Calculations on a two-dimensional (2D) nanosheet of Ag2TeI6 [P-31m] (1 monolayer) with HSE06+D3 yield a cleaving energy of 0.1 J m⁻². Calculations on CrCs4Te4 [I-42m] with DFT (PBEsol) yield a bulk modulus B_0 of 13 GPa. Calculations on Fe substituting for Cu in Zr5CuSb3 [P63/mcm] (1 in 4) with DFT (PBEsol) yield a density of states N(E) averaged over approximately E_F ± 0.4 eV of 0.623 states/eV per atom. Calculations on Fe11RuSi2 [Pm] (middle pair) with r2SCAN meta-GGA yield a density of states N(E) averaged over approximately E_F ± 0.4 eV of 0.593 states/eV per atom, a spin polarization near E_F of -35.17 %, a total magnetization of the cell of 57.41 Bohr magnetons, a maximum local spin moment of 2.768 Bohr magnetons and a defect–defect interaction energy (negative if attractive) of -0.028 eV. Calculations on a neutral v_Ni center (14-fold site) in Ni6SrP2 [P4/mmm] (36-atom simulation cell) with DFT (PBEsol) yield a density of states N(E) averaged over approximately E_F ± 0.4 eV of 1.090 states/eV per atom and a maximum local spin moment of 0.000 Bohr magnetons. With PET-MAD-S 1.6 (machine-learned potential), we obtain for MgCaLiSiN3 [C2/m] a bulk modulus B_0 of 106 GPa. Calculations on a (100) slab of PdTa [P4/nmm] (4.9 Å thick) with DFT (PBEsol) yield a density of states N(E) averaged over approximately E_F ± 0.2 eV of 1.004 states/eV per atom. Calculations on ordered W0.4Mo0.6S0.4Se1.6 [Cm] with r2SCAN+D3(BJ) yield a hole conductivity effective mass (directional harmonic mean) of 0.838 mₑ. Calculations on the (11-20) surface of InBP2 [P3m1] (9.0 Å film) with DFT (PBEsol) yield an IP of 4.8 eV. With r2SCAN meta-GGA, we obtain for a neutral Sn_Ag center in SnAg4La [F-43m] (24-atom simulation cell, with respect to the elemental phases) a formation energy E_f of 0.4 eV. Calculations on a (110) slab of Al3Rh2Fe [P4/mmm] (6.2 Å thick) with DFT (PBEsol) yield a computed electronic band gap of 0.0 eV. With r2SCAN meta-GGA, we obtain for a (111) slab of PtGe2 [Fm-3m] (10.4 Å thick) a specific surface energy of 0.6 J m⁻². With DFT (PBEsol), we obtain for a (010) slab of TlLi2Cl3 [Immm] (12.8 Å thick) an electron affinity (EA) of 2.9 eV. Calculations on a (11-20) slab of Ti2O3 (≈8 Å thick, O → Se substitution at the outermost O sites) with r2SCAN meta-GGA yield a density of states N(E) averaged over approximately E_F ± 0.2 eV of 0.509 states/eV per atom. With DFT (PBEsol), we obtain for a (101) slab of RuCaAsF [P4/nmm] (10.8 Å thick) a density of states N(E) averaged over approximately E_F ± 0.2 eV of 0.301 states/eV per atom. Calculations on Fr2Ag4Cu2Te3S [Cm] with DFT (PBEsol) yield a heat of formation of -0.3 eV/atom. With HSE06 hybrid DFT, we obtain for a (100) slab of Ti5Si [Cmmm] (9.8 Å thick) (remark: doubtful: it includes the strain energy of another functional's geometry) a specific surface energy of 1.9 J m⁻². Calculations on Mo4Ta2C5 [P1] with HSE06 hybrid DFT (remark: doubtful: it includes the strain energy of another functional's geometry) yield an enthalpy of mixing ΔH_mix from the C2/m end members Mo6C5 and Ta6C5 of -18.98 meV per atom. With DFT (PBEsol), we obtain for Zn3Ni2Ti2 [R-3m] a heat of formation of -0.3 eV/atom. With r2SCAN meta-GGA, we obtain for GaCo2Y2 [P4/mbm] a density of states N(E) averaged over approximately E_F ± 0.4 eV of 0.789 states/eV per atom, a spin polarization near E_F of -33.81 % and a maximum local spin moment of 1.417 Bohr magnetons. Calculations on a two-dimensional (2D) nanosheet of AgBrCl [Cm] (3-layer stack) with rVV10 yield a density of states N(E) averaged over approximately E_F ± 0.2 eV of 0.798 states/eV per atom. With vdW-DF-cx, we obtain for a (11-20) slab of W2NbZrN4 [P-6m2] (4.4 Å thick) a vacuum work function of 3.6 eV. Calculations on a Na_Cu center in CuCaO2 [P4/mmm] (sublattice concentration 1/8) with N12 (remark: doubtful: it includes the strain energy of another functional's geometry) yield an energy of substitution of -0.4 eV. Calculations on ZnCdAs4 [F222] with PET-OMAD-S (machine-learned potential) yield an atomic volume of 23 A^3/atom.